Simulation summary

With r²SCAN+rVV10, we obtain for the reaction Ru(EtCp)2 → C14H17Ru* + H* (by C-H scission; Ru(EtCp)2 = bis(ethylcyclopentadienyl)ruthenium) at a full inhibitor layer of aniline (bound by aniline → C6H6N* + ½ H2; 3.3 per nm²), less one molecule per cell, on bare Ru(10-10) (0.92 nm² cell) (remark: r2SCAN+rVV10's magnetism here may be an artefact) a Bader charge on the reacting C atom in the transition state of -0.27 e and a Bader charge on the reacting H atom in the transition state of -0.03 e. Calculations on the reaction C4H11O3Si* + H2 → Si(nBu)(OH)3 + H* at a full inhibitor layer of butyltrihydroxysilane (bound by Si(nBu)(OH)3 → SiC4H11O3* + H*; 2.8 per nm²) on methylated a-SiO2 (SiOCH model) with 2.8 Si-CH3 and 1.4 OH per nm² (1.45 nm² cell, gas at 10 Pa) with transition-state theory on HSE06-D3(BJ)//r²SCAN+rVV10 (remark: r2SCAN+rVV10 missed its lab check on layers' densities and losses; one patch of a glass that a learned potential made; the slab may have a lower form) yield an Arrhenius activation energy E_a with the adsorbed state as initial state, T = 250 °C of 2.59 eV, a log10 of the rate constant from the adsorbed state in s⁻¹ at 250 °C of -14.9, a common logarithm of the rate coefficient for the reverse process (per second) at 250 °C of 1.3, a −k_B d ln k_des/d(1/T) of the gaseous product at 250 °C of 0.86 eV, a log10[k_des(product) (s⁻¹)] at 250 °C of 10.3 and a log10 of the fraction of impinging molecules that react at 250 °C of -27.2. Calculations on the reaction MoCl5 → MoCl4* + Cl* at a full inhibitor layer of imidazole (bound by imidazole → C3H3N2* + ½ H2; 6.1 per nm²) on clean W(110) (1.48 nm² cell, gas at 10 Pa) with transition-state theory on r²SCAN+rVV10 (remark: not checked against measurements; each molecule is taken to wait as the bound ion; other bonds change too; the adsorbed precursor is ionized, so this holds only at about one per cell; the inhibitors move aside, over an unknown barrier; the product can fall back, so it assumes a further step that takes 1 s; with estimated vibrations) yield a lg(r_net / s⁻¹) per site, competing pathways excluded, T = 250 °C of -7.1, a lg(r_net / s⁻¹) per site, competing pathways excluded, T = 400 °C of -5.7 and a lg(r_net / s⁻¹) per site, competing pathways excluded, T = 550 °C of -4.8. With optB88-vdW//r²SCAN+rVV10, we obtain for the reaction [C2H6N]* + RuCpEt(CO)2 → [C2H6N]Ru(C5H5)Et(CO)* + CO (RuCpEt(CO)2 = dicarbonyl(cyclopentadienyl)(ethyl)ruthenium) at a full inhibitor layer of bis(dimethylamino)dimethylsilane (bound by SiMe2(NMe2)2 → SiC4H12N* + C2H6N*; 1.1 per nm²), less one molecule per cell, on clean TiN (100) facet (1.78 nm² cell) (remark: not checked against measurements) an adsorbed-product state energy with respect to the isolated reactants of 0.99 eV and an overall reaction energy, separated reactants to separated products of 0.92 eV. With transition-state theory on rev-vdW-DF2//r²SCAN+rVV10, we obtain for GaCl3 adsorbed on a full inhibitor layer of (dimethylamino)trimethylsilane (bound by SiMe3(NMe2) + H* → SiC3H9* + C2H7N; 2.5 per nm²), less one molecule per cell, on amorphous HfO2 with 6.7 OH per 100 Å² of surface (1.19 nm² cell, gas at 10 Pa) (remark: not checked against measurements; one patch of a glass that a learned potential made; with estimated vibrations) a log10 θ_eq of the intact molecule at 250 °C, neglecting reactions of 0.0. With transition-state theory on r²SCAN+rVV10, we obtain for (1,3-cyclohexadiene)(methylcyclopentadienyl)iridium adsorbed on a full inhibitor layer of aniline (bound by aniline → C6H6N* + ½ H2; 5.4 per nm²) on clean Cu(111) (1.48 nm² cell, gas at 10 Pa) (remark: not checked against measurements; with estimated vibrations) a log10 θ_eq of the intact molecule at 250 °C, neglecting reactions of -10.3.